Task: estimate the PBEsol ΔSCF on r2SCAN+rVV10 geometries result for a surface Hf atom (bonded to 4 O and 2 F, and to F of the adsorbate; 1.1 Å below the adsorbate-free surface's top heavy atom) beside intact adsorbed CHF3 on fluorinated monoclinic HfO2(001) surface with 7.6 bridging F atoms per nm² (coverage 0.95 per nm²) (remark: its lab check passed, but had no case like this; one of several forms of this termination; the surface is metastable, as it has a lower form; its calibration, in a metal, may not carry over; less sure for a transition metal in a compound).
Answer: core-level Hf 4f7/2 binding energy (from the vacuum level of the adsorbate-free surface, calibrated to one measured line) 22.38 eV